r2SCAN0 gives orpiment (As2S3) (P21/c) (-2% biaxial strain in the (010) plane) a computed electronic band gap of 3.51 eV. When unstrained As2S3 (monoclinic, P21/c) is measured, the band gap is 2.5 eV.